Calculated properties

## In2Zn5Te8 [#119]
r2SCAN+rVV10 results
NN Zn–Te separation: 2.61 Å
NN In–Te separation: 2.76 Å

## TiGdNaO4 [#57]
r2SCAN meta-GGA results
NN Ti–O separation: 1.74 Å
NN Gd–O separation: 2.22 Å
NN Na–O separation: 2.28 Å

## YKP2O7 [#14]
r2SCAN meta-GGA results
NN P–O separation: 1.51 Å
NN Y–O separation: 2.20 Å
NN K–O separation: 2.77 Å

## CaScZn4 [F-43m]
r2SCAN meta-GGA results
first-neighbor distance r(Zn–Zn): 2.65 Å
NN Sc–Zn separation: 3.12 Å
NN Ca–Zn separation: 3.13 Å

## SnRhTh [#189]
r2SCAN meta-GGA results
NN Rh–Sn separation: 2.79 Å
NN Th–Rh separation: 3.07 Å

## DyFe3B4O12 [#152]
r2SCAN+U results
NN B–O separation: 1.36 Å
NN Fe–O separation: 1.97 Å
NN Dy–O separation: 2.31 Å

## BeO [#223]
r2SCAN meta-GGA results
NN Be–O separation: 1.64 Å

## Zr9S2 [#141]
r2SCAN meta-GGA results
NN Zr–S separation: 2.58 Å
first-neighbor distance r(Zr–Zr): 2.87 Å